crystal  case  functional  remark  conduction band minimum below the vacuum level [eV]
Pb$_2$SSe  sheet, +0.5% biaxial strain in its plane  HSE  doubtful  2.77
Bi$_2$Se$_2$Te  sheet  GGA-PBE  -  4.86